{"compound": "(101) surface of α-cristobalite SiO₂ with 4.9 Q³ silanols/nm²", "system": "band of the Sn-O stretch of OH bonded to Hf and Sn (one mode per cell) at the reacting site after the step Sn-O-H* + HfCl4 → Sn-O-HfCl3* + HCl (earlier: SnCl4 binds at O-H and loses Cl as HCl, then H2O replaces the grafted group's Cl with OH, releasing HCl (three times)), cell area 1.6 nm²", "method": "r2SCAN+rVV10", "remark": "not checked against measurements; the product may have lower forms; less sure, as it couples to atoms that were held", "IR intensity per cell with the field normal to the surface [km/mol]": 1.2}
{"compound": "β-Si₃N₄(0001) with 6.0 NH₂/nm² and 6.0 NH/nm²", "system": "band of the N-H stretch of hydrogen-bonded NH bonded to two Si (one mode per cell) at the reacting site after the step Ru(dmbd)(CO)3 → Ru(dmbd)(CO)2* + CO (dmbd = 2,3-dimethylbutadiene), cell area 1.5 nm²", "method": "GGA-PBEsol", "remark": "not checked against measurements; the product may have lower forms", "IR intensity per cell with the field normal to the surface [km/mol]": 8.6}
{"compound": "otherwise H-passivated (110) surface of Si", "system": "band of the symmetric Ge-H stretch of GeH3 bonded to Si (mixed with the symmetric Ge-H stretch of GeH3 bonded to Ge; one mode per cell) at the reacting site after the step Ge2H6(g) → GeH3* + GeH3* (at two bonded surface atoms (bare Si and bare Ge)), cell area 1.3 nm²", "method": "rev-vdW-DF2", "remark": "not checked against measurements; the product may have lower forms", "IR intensity per cell with the field normal to the surface [km/mol]": 2.8}
{"compound": "hydroxyl-covered (0001) face of alpha-Al₂O₃ with 15.3 bridged OH groups/nm²", "system": "band of the bend of CH bonded to two C and Ru (mixed with the C-C stretch of CH bonded to two C and Ru; the 3rd highest in wavenumber of 5 such; 3 modes per cell) at the reacting site after the step O-H* + Ru(EtCp)2 → O-Ru(EtCp)* + EtCpH, cell area 1.4 nm²", "method": "rev-vdW-DF2", "remark": "not checked against measurements; the product may have lower forms", "IR intensity per cell with the field normal to the surface [km/mol]": 19}
{"compound": "AlN(101̄0) with NH₂ and H coadsorbed one per site on all first-layer Al and N atoms respectively", "system": "band of the antisymmetric N-C stretch of CH3 bonded to N (the higher in wavenumber of 2 such; 2 modes per cell) at the reacting site after the step N-H* + Hf(NMe2)4 → N-Hf(NMe2)3* + HNMe2, cell area 0.9 nm²", "method": "GGA-PBEsol", "remark": "not checked against measurements; the product may have lower forms; rough, from few k-points", "IR band intensity per simulation cell (sum over both field directions parallel to the surface) [km/mol]": 81}